First-principles data

- Y4Si9 (No. 1): r2SCAN+rVV10 magnetic moment per atom 0.00 μB/atom
- PbMgO3 (No. 148): r²SCAN magnetic moment per atom 0.00 μB/atom
- MnPd4In (Cmcm): r²SCAN magnetic moment per atom 0.00 μB/atom
- Ni2PtRhO8 (No. 10): r²SCAN magnetic moment per atom 0.06 μB/atom